Simulation summary

## ScPd2In4 (No. 123)
DFT-r2SCAN results
net magnetic moment μ: 0.0 μ_B/atom

## CdAsP (No. 33)
r²SCANh results
net magnetic moment μ: 0.0 μ_B/atom

## Sr4Zr3TiO12 (P-1)
DFT-r2SCAN results
net magnetic moment μ: 0.0 μ_B/atom

## TiCo4Ga3 (I4/mmm)
DFT-r2SCAN results
net magnetic moment μ: 0.0 μ_B/atom